amorphous WO3 with 4.1 OH per nm² (a model of tungsten's native oxide) versus methylated amorphous SiO2 (a model of SiOCH), with 2.8 Si-CH3 and 1.4 OH per nm², initial uptake of bis(ethylcyclopentadienyl)ruthenium after the inhibitor bis(dimethylamino)dimethylsilane (100 Pa; a layer with a one-molecule gap in each cell wherever it stays, which leaves SiOCH with none), precursor at 10 Pa / transition-state theory on rev-vdW-DF2//r²SCAN+rVV10 (no better than guessing on published processes) (remark: this method missed its lab check on sticking probabilities; first steps on ideal surfaces, not a film's selectivity; one patch of a glass that a learned potential made; the slab may have a lower form; this approach missed its lab check on selectivity; uptake on SiOCH may be too high; uptake on oxidised W is rough) / base-10 logarithm of the oxidized-W-to-SiOCH uptake rate ratio at 250 °C: 2.3 / base-10 logarithm of the oxidized-W-to-SiOCH uptake rate ratio at 350 °C: 1.2